| formula | symmetry | theory | atomic volume [Å^3/atom] |
|---|---|---|---|
| AlGa₃SbAs₃ | R3m, #160 | DFT-PBEsol | 24.2 |
| TiSnSiO₆ | P1, #1 | rigid-ion Morse (force field) | 15.2 |
| Ta₄NbMoC₆ | Cm, #8 | DFT (LDA) | 10.7 |
| SnPtSe₄ | C2/m, #12 | rev-vdW-DF2 | 23.8 |
| AgFeAs | P4/nmm, #129 | DFT-PBE | 15.6 |
| GeCSi₆ | Cm, #8 | DFT-PBEsol | 17.6 |
| InGa3P2As2 | Fmm2 | GFN1-xTB (tight binding) | 23.6 |
| AlNO₄ | I4̄, #82 | DFT-PBE | 11.3 |
| LiCu₂Cd | P6₃/mmc, #194 | DFT-PBEsol | 14.6 |
| SiGe | R3m | DFT-PBE | 22.1 |
| AgCuZn | Imma, #74 | PET-OMAD-S (machine-learned potential) | 15.1 |
| TaV₃O₈ | C2/m, #12 | DFT-PBE | 10.6 |